1. methylated amorphous SiO₂ as a model for SiOCH, with 2.8 Si–CH₃ nm⁻² and 1.4 OH nm⁻², SnCl4 adsorbed, 1.45 nm² cell, gas at 10 Pa: transition-state theory on rev-vdW-DF2//r²SCAN+rVV10 (remark: not checked against measurements; one patch of a glass that a learned potential made; the slab may have a lower form) log10 of the equilibrium fractional coverage by the intact molecule, ignoring reactions (250 °C) -9.5